Carbon on the nitrogen site (C_N) in beta-Si3N4 (N site with Si coordination number 3 and average bond distance 1.74 Å, supercell moment 1 μB for charge 0, 0 μB for charge -1, metastable atomic arrangement for charge 0) was studied in r2SCAN (remark: such energies were too low in their lab check), where its vertical emission energy for recombination of a conduction band electron with the defect in charge state 0 equals 2.79 eV, its vertical optical ionization energy, electron to the conduction band, initial charge state -1 equals 4.28 eV, its vertical emission energy for recombination of a valence band hole with the defect in charge state -1 equals 0.71 eV and its Franck-Condon photoionization energy for hole release from charge 0 equals 2.20 eV.